PBEsol gives Pd₅Zn₄Zr (space group No. 123) a density of states N(E) averaged over approximately E_F ± 0.4 eV of 0.425 states/eV per atom. HSE03 predicts that CuTi₅ (space group No. 65) has a density of states N(E) averaged over approximately E_F ± 0.4 eV of 1.093 states/eV per atom. HSEsol predicts that Pb substituting for Ag (next to 8 Ag and 4 Ga) in Ag6GaSn (space group P4/mmm) (1 in 24) (remark: doubtful) has a density of states N(E) averaged over approximately E_F ± 0.4 eV of 0.264 states/eV per atom. HSE06 gives Sc substituting for Y (8-fold site) in Y5Ge3O (space group P63/mcm) (1 in 20) a density of states N(E) averaged over approximately E_F ± 0.4 eV of 0.329 states/eV per atom. PBEsol predicts that As substituting for Si (next to 3 Ge, 2 Si and 5 W) in W4Ge3Si5 (space group Amm2) (1 in 15) has a density of states N(E) averaged over approximately E_F ± 0.4 eV of 0.196 states/eV per atom. HSE06 predicts that a neutral Al vacancy in Zr6AlC4 (space group P21/m) (44-atom cell) has a density of states N(E) averaged over approximately E_F ± 0.4 eV of 0.325 states/eV per atom. SOGGA gives Ag substituting for Pd (11-fold site) in Pd7SnGe2 (space group Fmmm) (1 in 21) a density of states N(E) averaged over approximately E_F ± 0.4 eV of 0.337 states/eV per atom. MS-B86bl predicts that a neutral Zr vacancy in Al₄HfZr (space group No. 216) (24-atom cell) has a density of states N(E) averaged over approximately E_F ± 0.4 eV of 0.405 states/eV per atom. WC gives a neutral Ge-on-Rh antisite in CaGe₂Rh (space group No. 12) (32-atom cell) a density of states N(E) averaged over approximately E_F ± 0.4 eV of 0.415 states/eV per atom. HISS gives a neutral Be vacancy (14-fold site) in Be₁₂Mo (space group No. 139) (52-atom cell) a density of states N(E) averaged over approximately E_F ± 0.4 eV of 0.116 states/eV per atom. PBEsol gives a neutral Ru-on-Mg antisite in MgRuNiGa (space group Pmmm) (32-atom cell) a density of states N(E) averaged over approximately E_F ± 0.4 eV of 0.526 states/eV per atom, a spin polarization P close to the Fermi level of -3.37 %, a total magnetization of the cell of 1.708 Bohr magnetons and a maximum spin magnetic moment on a single atom of 1.003 Bohr magnetons. HSE06 predicts that Cr₅W₄ (space group No. 139) has a density of states N(E) averaged over approximately E_F ± 0.4 eV of 0.409 states/eV per atom. MS-PBEl gives SSeTa (space group No. 8) a density of states N(E) averaged over approximately E_F ± 0.4 eV of 0.472 states/eV per atom. r²SCAN+SOC gives V2AlC MAX phase (space group P63/mmc) a density of states N(E) averaged over approximately E_F ± 0.4 eV of 0.522 states/eV per atom. PBEsol+SOC gives Nb substituting for V in UV2O6 (space group P-31m) (25% Nb) (remark: doubtful) a density of states N(E) averaged over approximately E_F ± 0.4 eV of 0.650 states/eV per atom. HSE06 gives Fe₅Hf (space group No. 216) a density of states N(E) averaged over approximately E_F ± 0.4 eV of 0.259 states/eV per atom, a spin polarization P close to the Fermi level of 4.23 % and a maximum spin magnetic moment on a single atom of 3.165 Bohr magnetons. PBEsol gives a Sn dopant on a Mg site (site 2 of 3) in Mg₅Sb (space group No. 65) (1 in 30) a density of states N(E) averaged over approximately E_F ± 0.4 eV of 0.416 states/eV per atom. r2SCAN predicts that a P dopant on a N site in InN₂Sc₃ (space group No. 194) (25% P) has a density of states N(E) averaged over approximately E_F ± 0.4 eV of 0.324 states/eV per atom. PBEsol gives a Hg dopant on an In site (next to 3 In and 6 La) in Co₂In₄La₃ (space group No. 143) (1 in 12) a density of states N(E) averaged over approximately E_F ± 0.4 eV of 0.826 states/eV per atom. HISS gives a neutral O vacancy (2-fold site) in AuMgO₆Se₂ (space group No. 2) (30-atom cell) (remark: doubtful: the average over energy may be far from the value at the Fermi level itself, and can even change the other way) a density of states N(E) averaged over approximately E_F ± 0.4 eV of 0.103 states/eV per atom. MS-PBEl gives a neutral P vacancy in C₂PSbTi₄ (space group No. 187) (32-atom cell) a density of states N(E) averaged over approximately E_F ± 0.4 eV of 0.512 states/eV per atom. LDA gives AsPtY (space group No. 194) a density of states N(E) averaged over approximately E_F ± 0.4 eV of 0.284 states/eV per atom. BEEF-vdW gives Co₄Fe₆NiPt (space group No. 38) a density of states N(E) averaged over approximately E_F ± 0.4 eV of 0.916 states/eV per atom, a spin polarization P close to the Fermi level of -65.14 % and a maximum spin magnetic moment on a single atom of 2.720 Bohr magnetons. HISS gives a Pb dopant on a Sn site (11-fold site) in Sn₄Sr (space group No. 15) (1 in 24) a density of states N(E) averaged over approximately E_F ± 0.4 eV of 0.393 states/eV per atom.